Calculated properties

With PBE, we obtain for orthorhombic SnSi3CGe3 in Amm2 a density of electronic states g(E) within roughly 0.2 eV on either side of the Fermi level of 0.251 states/eV per atom.
With LDA, we obtain for orthorhombic Sb2B3As5 in Fmm2 (under an applied pressure of 0.5 GPa) a density of electronic states g(E) within roughly 0.2 eV on either side of the Fermi level of 0.414 states/eV per atom.
With r2SCAN, we obtain for rhombohedral Hf3Zr2C5 in R-3m a density of electronic states g(E) within roughly 0.2 eV on either side of the Fermi level of 0.125 states/eV per atom.
Calculations on orthorhombic MgCuPCl in Pmm2 (under an applied pressure of 3 GPa) with r2SCAN yield a density of electronic states g(E) within roughly 0.2 eV on either side of the Fermi level of 0.215 states/eV per atom and an average Fermi velocity of 5.043 10⁵ m/s.
With PBEsol, we obtain for cubic RuPb2TaO6 in Fm-3m ((111) in-plane biaxial strain of -3%) a density of electronic states g(E) within roughly 0.2 eV on either side of the Fermi level of 0.335 states/eV per atom, a DOS spin polarization near E_F of -71.98 % and a maximum local spin moment of 0.575 μB.
With PBE, we obtain for rhombohedral Sn2Si3C2Ge3 in R3m a density of electronic states g(E) within roughly 0.2 eV on either side of the Fermi level of 0.134 states/eV per atom.
Calculations on cubic AgCu2In in F-43m with PBEsol yield a density of electronic states g(E) within roughly 0.2 eV on either side of the Fermi level of 0.267 states/eV per atom, an average Fermi velocity of 12.86 10⁵ m/s, an elastic stiffness constant C11 of 116.0 GPa, an elastic stiffness constant C12 of 122.9 GPa and an elastic stiffness constant C44 of 47.82 GPa.
With r2SCAN+rVV10, we obtain for InNbP2I2 in P2/m (remark: doubtful) a density of electronic states g(E) within roughly 0.2 eV on either side of the Fermi level of 0.486 states/eV per atom.
With PBEsol, we obtain for InVC2 in P3m1 (-1% uniaxial strain along [0001]) (remark: doubtful) a density of electronic states g(E) within roughly 0.2 eV on either side of the Fermi level of 0.312 states/eV per atom.
Calculations on γ′-Fe4C in Pm-3m with LDA yield a density of electronic states g(E) within roughly 0.2 eV on either side of the Fermi level of 1.112 states/eV per atom, a DOS spin polarization near E_F of -63.18 % and a maximum local spin moment of 2.890 μB.
Calculations on Si4CGe3 in Amm2 (-3% uniaxial strain along [100]) with PBEsol (remark: doubtful) yield a density of electronic states g(E) within roughly 0.2 eV on either side of the Fermi level of 0.142 states/eV per atom.
With LDA, we obtain for tetragonal Mg2YPO2 in I4/mmm (in the Mg2ScPO2 lattice) a density of electronic states g(E) within roughly 0.2 eV on either side of the Fermi level of 0.020 states/eV per atom.
With revTPSS, we obtain for trigonal CrWN2 in P-3m1 ([0001] axis strained uniaxially by +2%) (remark: doubtful) a density of electronic states g(E) within roughly 0.2 eV on either side of the Fermi level of 0.650 states/eV per atom and an average Fermi velocity of 4.610 10⁵ m/s.
With r2SCAN, we obtain for orthorhombic Zr3V2N5 in Immm a density of electronic states g(E) within roughly 0.2 eV on either side of the Fermi level of 0.379 states/eV per atom, a DOS spin polarization near E_F of 44.14 % and a maximum local spin moment of 2.018 μB.
With r2SCAN, we obtain for hexagonal MgScPtSi in P63mc (-4.5% [1-100] uniaxial strain, lateral dimensions fixed) a density of electronic states g(E) within roughly 0.2 eV on either side of the Fermi level of 0.379 states/eV per atom.
Calculations on TaTi2PdSi4 in Pmmm with TPSS yield a density of electronic states g(E) within roughly 0.2 eV on either side of the Fermi level of 0.685 states/eV per atom.
Calculations on cubic zirconium(IV) sulfide (ZrS2) in Fm-3m with LDA (VWN) (remark: doubtful) yield a density of electronic states g(E) within roughly 0.2 eV on either side of the Fermi level of 0.223 states/eV per atom.
With optB88-vdW, we obtain for Fe2CoPd3Ni2 in Pmmm a density of electronic states g(E) within roughly 0.2 eV on either side of the Fermi level of 0.611 states/eV per atom, a DOS spin polarization near E_F of -57.44 % and a maximum local spin moment of 2.991 μB.
Calculations on Fe4Co3Pt in P4/mmm with PBEsol yield a density of electronic states g(E) within roughly 0.2 eV on either side of the Fermi level of 0.913 states/eV per atom, a DOS spin polarization near E_F of -65.68 % and a maximum local spin moment of 2.833 μB.
Calculations on MoIr in P-6m2 with r2SCAN yield a density of electronic states g(E) within roughly 0.2 eV on either side of the Fermi level of 0.747 states/eV per atom and an average Fermi velocity of 6.034 10⁵ m/s.
With RPBE, we obtain for hcp magnesium metal in P63/mmc ((0001) in-plane biaxial strain of -1%) a density of electronic states g(E) within roughly 0.2 eV on either side of the Fermi level of 0.403 states/eV per atom and an average Fermi velocity of 9.680 10⁵ m/s.
With PBEsol, we obtain for cubic AlCNi3 in Pm-3m ([110] axis strained uniaxially by +3%) a density of electronic states g(E) within roughly 0.2 eV on either side of the Fermi level of 0.419 states/eV per atom, an energy difference ΔE with respect to the unstrained lattice of 4.635 meV per atom and a uniaxial stress (tension positive) of 4.986 GPa.
Calculations on Cs2Co3N2S in P6/mmm with LDA yield a density of electronic states g(E) within roughly 0.2 eV on either side of the Fermi level of 1.592 states/eV per atom, a DOS spin polarization near E_F of -57.13 % and a maximum local spin moment of 0.753 μB.
Calculations on rhombohedral PbGe2C in R3m with PBEsol yield a density of electronic states g(E) within roughly 0.2 eV on either side of the Fermi level of 0.113 states/eV per atom.